{"compound": "Y2Pt9In", "space_group": "P4/mmm, #123", "method": "r2SCAN", "resistivity times mean free path along worst axis [×10⁻¹⁶ Ω m²]": 15.3}
{"compound": "ZnGa4Bi", "space_group": "C2/m, #12", "method": "r2SCAN", "resistivity times mean free path along worst axis [×10⁻¹⁶ Ω m²]": 54.5}
{"compound": "LaHfCo6B4", "space_group": "Pmmm, #47", "method": "r2SCAN", "resistivity times mean free path along worst axis [×10⁻¹⁶ Ω m²]": 105}
{"compound": "TiNi2Ga2", "space_group": "Pmmn", "method": "r2SCAN", "resistivity times mean free path along worst axis [×10⁻¹⁶ Ω m²]": 60.7}